We ran r2SCAN meta-GGA on He_{i} diffusion in RhSi (Pnma) (He kicks out Si and occupies its site en route, highest-energy saddle for three-dimensional diffusion, (4 Rh + 3 Si)-coordinated He, host Si displaced off-site) and found that its shortest He-Rh distance is 2.01 Å, its shortest He-Si distance is 2.25 Å, its distance of He from the nearest ideal Si site (a vacated one) is 1.56 Å and its length of He's hop is 2.09 Å.